Q: What does hybrid DFT (HSE06) give for ordered Hf₀.₅Zr₀.₅Se₂ (Pc) (remark: doubtful: it includes the strain energy of another functional's geometry)?
A: The ΔE_mix vs. Pca21 ZrSe₂ and Pca21 HfSe₂ is 0.032 meV atom⁻¹.

Q: What does rev-vdW-DF2 give for ordered Hf₀.₇₅Zr₀.₂₅Se₂ (P1) (remark: doubtful: it includes the strain energy of another functional's geometry)?
A: The ΔE_mix vs. Pca21 ZrSe₂ and Pca21 HfSe₂ is -0.078 meV atom⁻¹.